vacancy-ordered double perovskite cesium hexabromozirconate
functional: r²SCAN, averaged at 300 K
mean hole mass: 1.69 mₑ

seligmannite (PbCuAsS3)
functional: r²SCAN+rVV10, averaged at 300 K
mean hole mass: 0.92 mₑ

LiInF4 [Pbcn]
functional: r²SCAN+rVV10, averaged at 300 K
mean hole mass: 9.35 mₑ

BiCl3 [Cmcm]
functional: r²SCAN+rVV10, averaged at 300 K
mean hole mass: 1.79 mₑ

Cd(BF4)I [C2]
functional: r²SCAN, averaged at 300 K
mean hole mass: 7.97 mₑ

LaBi3O4I4 [Amm2]
functional: r²SCAN, averaged at 300 K
mean hole mass: 0.99 mₑ

IF5 (iodine(V) fluoride) [I4]
functional: r²SCAN, averaged at 300 K
mean hole mass: 19.69 mₑ

tetragonal lithium yttrium fluoride
functional: r²SCAN+rVV10, averaged at 300 K
mean hole mass: 11.44 mₑ

SbO(AsO4) [Pnma]
functional: r²SCAN+rVV10, averaged at 300 K
mean hole mass: 3.44 mₑ

InOBr (indium oxide bromide) [Pmmn]
functional: r²SCAN, averaged at 300 K
mean hole mass: 1.12 mₑ

Rb2HgF4 [I4/mmm]
functional: r²SCAN, averaged at 300 K
mean hole mass: 0.97 mₑ

YBiO2Cl2 [P4/nmm]
functional: r²SCAN+D4, averaged at 300 K
mean hole mass: 1.08 mₑ

ScInF6 [R-3]
functional: r²SCAN, without spin-orbit coupling, averaged at 300 K
mean hole mass: 8.46 mₑ

PbInF7 [P-1]
functional: r²SCAN+rVV10, averaged at 300 K
mean hole mass: 29.64 mₑ

NaAg2BiCl6 [R-3]
functional: r²SCAN+rVV10, averaged at 300 K
mean hole mass: 4.78 mₑ

InBr2F [C2/m]
functional: r²SCAN+rVV10, averaged at 300 K
mean hole mass: 2.57 mₑ

BiICl2 [P-1]
functional: r²SCAN, averaged at 300 K
mean hole mass: 1.86 mₑ

LiGaSnO4 [P4_122]
functional: r²SCAN+rVV10, averaged at 300 K
mean hole mass: 5.61 mₑ

KLu2AgS4 [R3m]
functional: r²SCAN, averaged at 300 K
mean hole mass: 0.99 mₑ

CdTaAsO6 [P312]
functional: r²SCAN+rVV10, averaged at 300 K
mean hole mass: 2.39 mₑ

CdCl2 (cadmium dichloride) [I4_1/amd]
functional: r²SCAN+D4, averaged at 300 K
mean hole mass: 3.09 mₑ

PbCd2F6 [P-31m]
functional: r²SCAN+rVV10, averaged at 300 K
mean hole mass: 1.36 mₑ

InGa(BO3)2 [P312]
functional: r²SCAN+rVV10, averaged at 300 K
mean hole mass: 1.77 mₑ

Sr2HgBr6 [R-3]
functional: r²SCAN, averaged at 300 K
mean hole mass: 4.08 mₑ